Computed values

Pb2TiS4 (space group Pbam) by r²SCAN+rVV10 → magnetic moment 0.00 μB per atom
NaInAl2Se4 (space group I422) by r²SCAN+rVV10 → magnetic moment 0.00 μB per atom